First-principles data

LaPdSn2 (Cmcm), (001) surface, 6.9 Å film / optB88-vdW / work function 4.02 eV
trigonal BaSr2TiAl2O9 (P-3m1) / MACE-MPA-0 (machine-learned potential) / shear modulus (Hill average) 78.71 GPa / Young's modulus (Hill average) 202.2 GPa / elastic constant C11 261.9 GPa / elastic constant C12 105.2 GPa / elastic constant C13 101.7 GPa / elastic constant C33 268.3 GPa
Cu6MoO8 (Pm-3), P substituting for O, 1 in 16 / r2SCAN meta-GGA / largest spin moment on one atom 0.877 μB
Ge3As2P (C2/m), sheet, 2 layers / rVV10 / calculated band gap 0.75 eV
tetragonal MnPd14Ag (P4/mmm), neutral missing Pd atom (site 2 of 5), cell size N_atoms = 32 / PBEsol+DMFT / largest lasting moment of a d shell in the paramagnet 4.278 μB / largest instantaneous moment of a d shell 4.340 μB
BaPdP (P-6m2), (11-20) surface, 6.2 Å film / r2SCAN+SOC (remark: doubtful: it includes the strain energy of another functional's geometry) / surface energy 0.88 J/m2
orthorhombic U2PdS4 (Fdd2) / r2SCAN meta-GGA (remark: doubtful: the cell isn't fully relaxed) / largest spin moment on one atom 2.126 μB
tetragonal Ca2IrAgC (P4/mmm), Pb incorporated on the Ag sublattice, 1/6 substitution / r2SCAN+SOC (remark: doubtful: it includes the strain energy of another functional's geometry) / substitution energy -0.68 eV
cinnabar-type HgSe, Na incorporated on the Hg sublattice, 1/12 substitution / r2SCAN meta-GGA / lattice constant a 4.323 Å / lattice constant c 10.03 Å / mean distance from the doped site to its 2 nearest neighbours 2.833 Å / change in volume per atom -3.218 %
hexagonal Ti2PtNiAl2 (P-6m2), neutral Al-on-Pt antisite, cell size N_atoms = 36 / r2SCAN meta-GGA / density of states within about 0.4 eV of the Fermi level 0.731 states/eV per atom
cubic Ba2InReO6 (Fm-3m), Tl incorporated on the In sublattice, 1/4 substitution / r2SCAN meta-GGA / density of states within about 0.4 eV of the Fermi level 0.141 states/eV per atom / spin polarisation near the Fermi level 79.71 % / net spin moment of the cell 6 μB / largest spin moment on one atom 1.696 μB
tetragonal YScRhPt(110) (P4mm), 9.4 Å slab / DFT-LDA / work function 3.86 eV
tetragonal TaNb2Ge2 (P4/mbm) / r2SCAN+SOC (remark: doubtful: it includes the strain energy of another functional's geometry) / formation energy -0.46 eV/atom
ScCo4Zn (F-43m), neutral Zn vacancy, 24-atom cell, from the pure elements / PET-OMat-S (machine-learned potential) / formation energy 2.21 eV
rhombohedral ordered Ba1.5Ca0.5Pt3Cu (R3m) / SevenNet-0 (machine-learned potential) / volume 20.8 Å³/atom
monoclinic Y2O3(001) (C2/m), 5.6 Å slab / HSE06 hybrid DFT / calculated band gap 2.21 eV [measured: bulk Y2O3 (cubic, Ia-3): band gap = 5.6 eV]
rhombohedral Zr3N4 (R-3m), neutral missing N atom (4-fold site), 28-site supercell, μ_N at the N-rich limit / PET-OMat-S (machine-learned potential) / formation energy 2.18 eV
In2SnS (I-42d), (110) surface, 4.4 Å film / MS0 / ionization potential 4.84 eV
Fr4OCl2 (I4/mmm), P substituting for O, 1 in 5 / DFT (PBEsol) (remark: doubtful: the moment doesn't fit the electron count, so bands are partly filled on this k-mesh) / net spin moment of the cell 1.25 μB / largest spin moment on one atom 0.649 μB
hexagonal TiNiGa(10-10) (P-62m), 17.4 Å slab / DFT (PBEsol) / work function 4.33 eV
rhombohedral FrLuS2 (R-3m) / HISS / shear modulus (Hill average) 30.05 GPa / Young's modulus (Hill average) 74.70 GPa / elastic constant C11 91.44 GPa / elastic constant C12 24.74 GPa / elastic constant C13 25.59 GPa / elastic constant C33 101.9 GPa
cubic Tl2ReCl6 (Fm-3m), Pb incorporated on the Tl sublattice, 1/8 substitution / HSE06 hybrid DFT (remark: not the ground state) / net spin moment of the cell 11 μB / largest spin moment on one atom 2.395 μB
orthorhombic NbBr2I2 (Immm), Se incorporated on the Br sublattice, 1/12 substitution / evGW0@r2SCAN / calculated widest gap near the Fermi level 1.661 eV / calculated gap between filled and empty levels 1.661 eV
ZrTaSe2Te2 (P-3m1), neutral Te interstitial, 24-atom cell, from the pure elements / r2SCAN-L (remark: doubtful: it includes the strain energy of another functional's geometry) / formation energy 2.66 eV
L10 PtMn / HSEsol / density of states within about 0.4 eV of the Fermi level 0.284 states/eV per atom / largest spin moment on one atom 4.240 μB [measured: ordered moment = 4.3 μB (tetragonal, for Mn, 290 K)]
hexagonal YbMgSn(10-10) (P-62m), 6.5 Å slab / DFT (PBEsol) / surface energy 1.10 J/m2
MgZn5S5Se (P3m1), neutral Zn-on-Mg antisite, 48-atom cell, from the pure elements / DFT (PBEsol) / formation energy 1.12 eV
tetragonal BaCaZn(110) (P4/nmm), 10.9 Å slab / r2SCAN meta-GGA / surface energy 0.45 J/m2
orthorhombic Ta2W6NbMo (Amm2) / optB86b-vdW (remark: doubtful: it includes the strain energy of another functional's geometry) / energy of mixing from TaW3Mo and TaW3Nb in the Fmm2 structure -16.28 meV/atom
hexagonal TiTaAl (P63/mmc) / PET-OMat-S (machine-learned potential) / formation energy -0.29 eV/atom
trigonal BaLa2Se3 (P-3m1) / r2SCAN meta-GGA / density of states within about 0.2 eV of the Fermi level 0.442 states/eV per atom
La3RhIn4 (Im-3m) / r2SCAN meta-GGA (remark: doubtful: the cell and its end members may not have kept one structure) / energy of mixing from RhIn and LaIn in the Pm-3m structure 333.5 meV/atom